Computed values

crystal	case	method	remark	core-level Cu 2p3/2 binding-energy shift (relative to the substrate's own line) [eV]	initial-state part of the Cu 2p3/2 shift (relative to the substrate's own line) [eV]	final-state (screening) part of the Cu 2p3/2 shift (relative to the substrate's own line) [eV]
pristine Cu₂O (111) facet	surface Cu atom (bonded to 2 O, and to Si of the adsorbate; 0.3 Å below the adsorbate-free surface's top heavy atom) beside reacted Si2H6 (split into SiH3 (on Cu and O) and SiH3 (on Cu)), coverage 0.81 × 10¹⁴ cm⁻²	r²SCAN ΔSCF on r²SCAN+rVV10 geometries	its lab check passed, but had no case like this; another termination may be more stable; the surface is metastable, as it has a lower form; includes a rearrangement of the slab; other products may be lower; less sure for a transition metal in a compound	0.37	-0.08	0.45